r2SCAN gives a sheet of WMoS4 an ionization energy of 6.02 eV. PBE+D3(BJ) gives CdI2-type nickel dioxide a softest optical mode frequency at q = 0 (negative if unstable) of 481.1 cm^-1. MACE-MPA-0 (machine-learned potential) gives Pt3NiGeSi3 in Pm (+0.8% biaxial strain in the (001) plane) an E_strained − E_unstrained of 1.301 meV atom⁻¹ and a mean in-plane stress (negative in compression) of 1.726 GPa. MACE-MPA-0 (machine-learned potential) predicts that hexagonal NiP (nickel monophosphide) in P63/mmc (in the NiAs lattice) has a softest optical mode frequency at q = 0 (negative if unstable) of -54.11 cm^-1. GFN1-xTB (tight binding) predicts that orthorhombic ordered In0.2Ga0.8As in Imm2 (ε_biax = +2% in the (001) plane, all other strains zero) has an E_strained − E_unstrained of 7.542 meV atom⁻¹ and a mean in-plane stress (negative in compression) of 2.382 GPa. PBEsol predicts that AgCuSe in P4/nmm (+1% uniaxial strain along [110]) has an E_strained − E_unstrained of 0.123 meV atom⁻¹ and a uniaxial tensile stress (negative in compression) of 0.242 GPa. PET-OMAD-S+D3(BJ) (machine-learned potential) predicts that orthorhombic KLiZrS3 in Cmcm has a softest optical mode frequency at q = 0 (negative if unstable) of 62.38 cm^-1. PET-OMat-S (machine-learned potential) gives orthorhombic Mn2FeCoNi12 in Pmmm a volume per atom of 11.1 Å³/atom. PBE predicts that trigonal ordered InP0.5As0.5 in P3m1 has a volume per atom of 28.0 Å³/atom. PBEsol gives InGa2AlP4 in Amm2 (remark: without LO-TO splitting) a highest Γ-point phonon frequency of 413 cm^-1. PBE+D3(BJ) gives hexagonal TaMoN2Br2 in P-6m2 a formation energy of -0.12 eV atom⁻¹. MACE-MPA-0 (machine-learned potential) gives trigonal Sr3SiSe in P3m1 an elastic stiffness constant C11 of 42.25 GPa, an elastic stiffness constant C12 of 30.50 GPa, an elastic stiffness constant C13 of 6.33 GPa, an elastic stiffness constant C33 of 24.97 GPa and an elastic stiffness constant C44 of -23.43 GPa. PET-OMat-S (machine-learned potential) predicts that tetragonal MnCoPt3Ni3 in P-4m2 has a formation energy of -0.16 eV atom⁻¹. MACE-MPA-0 (machine-learned potential) gives orthorhombic FeCo2Pd in Pmm2 a VRH shear modulus G of 62.20 GPa, a VRH-averaged elastic modulus E of 165.6 GPa, an isotropic Poisson ratio (VRH) of 0.332, an isotropic aggregate VP of 5.168 km s⁻¹, an aggregate shear-wave velocity VS of 2.595 km s⁻¹ and a ΘD (elastic) of 372.4 K. WC predicts that monoclinic HfIr2NiSi4 in Pm has a density of states within about 0.2 eV of the Fermi energy of 0.485 states/eV per atom. optB88-vdW gives scheelite-type NaO4I in I41/a (+3% biaxial strain in the (001) plane) an E_strained − E_unstrained of 6.025 meV atom⁻¹ and a mean in-plane stress (negative in compression) of 1.977 GPa.